Calculated properties

## 6H-SiC, Mn_Si center
r2SCAN, against HSE06's band edges results
defect's donor level, below the conduction-band bottom: 1.40 eV
depth of Mn's deepest level: 1.40 eV
defect's acceptor level, above the valence-band top: 1.96 eV

## Cu2InAlSeS3 (space group P1), Ni on In's site
r2SCAN, against HSE06's band edges results
defect's donor level, below the conduction-band bottom: 1.75 eV
defect's acceptor level, above the valence-band top: 0.93 eV
defect's deepest level, from the nearer band edge: 0.93 eV

## Bi4As2Se3 (space group P-3m1), Zn on Bi's site
r2SCAN+rVV10, against HSE06's band edges results
defect's donor level, below the conduction-band bottom: 0.59 eV
defect's acceptor level, above the valence-band top: 0.02 eV
defect's deepest level, from the nearer band edge: 0.02 eV

## MgV2O6 (space group C2/m), Ti_V center
r2SCAN, against HSE06's band edges results
defect's donor level, below the conduction-band bottom: 2.90 eV
defect's acceptor level, above the valence-band top: 1.46 eV
defect's deepest level, from the nearer band edge: 1.46 eV
peak of the defect's emission: 1.85 eV
defect's classical barrier to capture: 0.95 eV

## ordered In1.5Ga0.5O3 (space group R-3), Cl_i center
r2SCAN, against HSE06's band edges results
defect's donor level, below the conduction-band bottom: 0.83 eV
defect's deepest level, from the nearer band edge: 0.83 eV

## BaBi2O6 (space group P-31m), V_Bi center
r2SCAN, against HSE06's band edges results
defect's donor level, below the conduction-band bottom: 1.19 eV
defect's deepest level, from the nearer band edge: 1.19 eV

## YSc3O6 (space group Ia-3), Mn substituting for Y
r2SCAN, against HSE06's band edges results
defect's donor level, below the conduction-band bottom: 2.82 eV
defect's acceptor level, above the valence-band top: 3.15 eV
defect's deepest level, from the nearer band edge: 2.59 eV

## Ca2MgO3 (space group P-3m1), O_i center
r2SCAN, against HSE06's band edges results
defect's donor level, below the conduction-band bottom: 4.89 eV
defect's acceptor level, above the valence-band top: 3.48 eV
defect's deepest level, from the nearer band edge: 2.25 eV

## tetragonal PdS, In_Pd center
a hydrogen-like model (on r2SCAN's band mass) results
remark: a hydrogen-like estimate
defect's donor level, below the conduction-band bottom: 0.02 eV
defect's deepest level, from the nearer band edge: 0.02 eV

## Cu2CdSiSe4 (space group Pmn21), interstitial Ag
a hydrogen-like model (on r2SCAN's band mass) results
remark: a hydrogen-like estimate
defect's donor level, below the conduction-band bottom: 0.02 eV
defect's deepest level, from the nearer band edge: 0.02 eV

## C3H3O3N7 (space group P-1), Ge_N center
r2SCAN+rVV10, against HSE06's band edges results
defect's donor level, below the conduction-band bottom: 3.05 eV
defect's acceptor level, above the valence-band top: 3.43 eV
defect's deepest level, from the nearer band edge: 1.20 eV

## 3R β-CuSCN (space group R3m), interstitial As
r2SCAN, against HSE06's band edges results
defect's donor level, below the conduction-band bottom: 3.32 eV
defect's acceptor level, above the valence-band top: 1.04 eV
defect's deepest level, from the nearer band edge: 1.04 eV

## Ca7SnN6 (space group Ibam), Nb_Sn center
a hydrogen-like model (on r2SCAN's band mass) results
remark: a hydrogen-like estimate
defect's donor level, below the conduction-band bottom: 0.01 eV
defect's deepest level, from the nearer band edge: 0.01 eV

## ordered Ba0.75Sr0.25Si2O2N2 (space group P1), Au_i center
r2SCAN, against HSE06's band edges results
defect's donor level, below the conduction-band bottom: 2.25 eV
defect's deepest level, from the nearer band edge: 2.25 eV
defect's acceptor level, above the valence-band top: 3.20 eV

## Ge4Se9 (space group Pca21), Y_Ge center
r2SCAN+rVV10, against HSE06's band edges results
defect's donor level, below the conduction-band bottom: 1.81 eV
defect's acceptor level, above the valence-band top: 0.79 eV
defect's deepest level, from the nearer band edge: 0.79 eV
peak of the defect's emission: 1.31 eV
defect's classical barrier to capture: 2.44 eV

## TiS2 (space group R-3m), Cl_i center
a hydrogen-like model (on r2SCAN+rVV10's band mass) results
remark: a hydrogen-like estimate
defect's donor level, below the conduction-band bottom: 0.00 eV
defect's deepest level, from the nearer band edge: 0.00 eV